InMgScY (space group F-43m, #216) by SG4 → lowest zone-center optical phonon frequency (negative if imaginary) 141.1 cm-1
Cd$_{4}$MgS$_{4}$Se (space group R3m, #160), biaxial ε$_{∥}$ = +2.4%, (11-20) plane by DFT (PBEsol) (remark: doubtful) → average ε$_{∞}$ 6.251, n$_{avg}$ (long-wavelength limit, mean over directions) 2.500